First-principles data

| Compound | Symmetry | Case | Functional | Remark | Result |
|---|---|---|---|---|---|
| Co1 Fe4 Ni3 | I4/mmm | +1.5% uniaxial strain along [001] | PBEsol | - | mean transverse strain -0.642 % |
| germanium monophosphide | - | free-standing 2D crystal, +2.25% biaxial strain in its plane | PBEsol | - | lowest optical phonon at the zone centre (negative if imaginary) 61.91 cm⁻¹ |
| Fe1 Nb2 O8 Y1 | P2/c | - | PBE+U | - | largest spin moment on one atom 4.320 μB |
| ZrSiC2 | P63mc | - | PET-OMat-S (machine-learned potential) | without LO-TO splitting | highest zone-center phonon 809 cm⁻¹ |